First-principles data

m-HfO2 (P21/c), polar-phase (001) in-plane lattice, ε_∥ = -1%, this phase in its lowest-energy epitaxial orientation / r2SCAN+rVV10 / mean Born effective charge on Hf atoms 5.14 e / mean Born effective charge on O atoms -2.57 e
polar o-phase (Pca21) HfO2 containing uncompensated O vacancies at a site concentration of 3.12%, σ = 0, Hf32O62 supercell / r2SCAN+rVV10 / mean Born effective charge on Hf atoms 5.13 e / mean Born effective charge on O atoms -2.65 e
tetragonal (P42/nmc) Hf0.5Zr0.5O2 with uncompensated vacancies on 3.12% of the O sites, clamped to the polar phase's (111) plane at -2% biaxial strain, in its own lowest orientation, one quasi-random Hf16Zr16O62 cell / r2SCAN+rVV10 (remark: the tetragonal cell is distorted, and is tetragonal only on average; the atoms moved further after the cell was relaxed, which leaves some stress) / mean Born effective charge on Hf atoms 5.34 e / mean Born effective charge on Zr atoms 5.09 e / mean Born effective charge on O atoms -2.69 e
tetragonal (P42/nmc) Hf0.75Zr0.25O2 with uncompensated vacancies on 4.69% of the O sites, stress-free, one quasi-random Hf24Zr8O61 cell / r2SCAN+rVV10 / mean Born effective charge on Hf atoms 5.38 e / mean Born effective charge on Zr atoms 4.64 e / mean Born effective charge on O atoms -2.72 e
N-doped Pca2₁ Hf0.5Zr0.5O2 with N substituting on 3.12% of the anion sublattice and compensating O vacancies on 1.56% of O sites, zero pressure, one Hf16Zr16O61N2 SQS / r2SCAN+rVV10 / mean Born effective charge on Hf atoms 5.21 e / mean Born effective charge on Zr atoms 5.28 e / mean Born effective charge on O atoms -2.65 e / mean Born effective charge on N atoms -3.11 e
N-doped Pca2₁ HfO2 with N substituting on 3.12% of the anion sublattice and compensating O vacancies on 1.56% of O sites, epitaxial (111) film, in-plane biaxial strain of -2%, Hf32O61N2 supercell / r2SCAN+rVV10 / mean Born effective charge on Hf atoms 5.16 e / mean Born effective charge on O atoms -2.61 e / mean Born effective charge on N atoms -3.05 e
m-phase Hf0.5Zr0.5O2 (P21/c), uncompensated V_O site fraction 1.56%, zero pressure, one Hf16Zr16O63 SQS / r2SCAN+rVV10 / mean Born effective charge on Hf atoms 5.23 e / mean Born effective charge on Zr atoms 5.13 e / mean Born effective charge on O atoms -2.63 e
P42/nmc Hf0.5Zr0.5O2 containing 1.56% uncompensated V_O per O site, film constrained in plane to the (111) net of the polar phase, biaxially strained by -2%, own lowest-energy orientation, alloy modeled by one Hf16Zr16O63 SQS / r2SCAN+rVV10 (remark: the tetragonal cell is distorted, and is tetragonal only on average) / mean Born effective charge on Hf atoms 5.19 e / mean Born effective charge on Zr atoms 5.13 e / mean Born effective charge on O atoms -2.62 e
polar orthorhombic (Pca21) Hf0.5Zr0.5O2, (011) film at -1% biaxial strain, one quasi-random Hf16Zr16O64 cell / r2SCAN+rVV10 / mean Born effective charge on Hf atoms 5.25 e / mean Born effective charge on Zr atoms 5.34 e / mean Born effective charge on O atoms -2.65 e
polar o-phase (Pca21) Hf0.5Zr0.5O2 containing uncompensated O vacancies at a site concentration of 4.69%, zero pressure, one Hf16Zr16O61 SQS / r2SCAN+rVV10 / mean Born effective charge on Hf atoms 5.30 e / mean Born effective charge on Zr atoms 5.02 e / mean Born effective charge on O atoms -2.71 e